reaction of adsorbed MoO$_{2}$(NH$_{2}$)Cl$_{2}$ to form adsorbed MoO$_{2}$(HCl)(NH)Cl at the molybdenum/nitrogen-terminated (001) face of beta-phase Mo$_{2}$N / r2SCAN+rVV10//rev-vdW-DF2 (remark: this method puts whole depositions too far uphill) / reaction energy for separately adsorbed reactants and products 1.45 eV
surface reaction IrCl(CO)3* + AlCl3* ⟶ Ir(CO)3* + AlCl4* on the Al/Ir-terminated IrAl(110) slab / RPBE//rev-vdW-DF2 (remark: this method puts whole depositions too far uphill) / reaction energy for separately adsorbed reactants and products -0.30 eV
reaction MoCp2* + O* → Mo(Cp)* + cyclo[CH(O)CHCHCHCH]* on Mo(111) / optB88-vdW//rev-vdW-DF2 (remark: this method puts whole depositions too far uphill) / reaction energy for separately adsorbed reactants and products 0.69 eV
reaction Hacac* → acac* + H* on Si-terminated IrSi(011) (axes b < a < c), Hacac: acetylacetone (enol), acac: acetylacetonate / optB88-vdW//rev-vdW-DF2 (remark: not checked against measurements) / reaction energy for separately adsorbed reactants and products -0.38 eV
CCO(a) → C2(a) + O(a) on the Ir(111) facet / RPBE//rev-vdW-DF2 (remark: not checked against measurements) / reaction energy for separately adsorbed reactants and products 1.83 eV
surface reaction SiCl$_{3}$F* → SiCl$_{2}$F* + Cl* on the Si-terminated PtSi(011) surface (axes b < a < c) / optB88-vdW//rev-vdW-DF2 (remark: not checked against measurements) / reaction energy for separately adsorbed reactants and products -1.34 eV
*SiBrCl$_{2}$ → *SiBrCl + *Cl on t-WSi$_{2}$(112) (tetragonal phase, Si-terminated) / optB88-vdW//rev-vdW-DF2 (remark: not checked against measurements) / reaction energy for separately adsorbed reactants and products -0.36 eV
BH$_{3}$(a) → BH$_{2}$(a) + H(a) on the Cu(111) facet / RPBE//rev-vdW-DF2 (remark: not checked against measurements) / reaction energy for separately adsorbed reactants and products 0.41 eV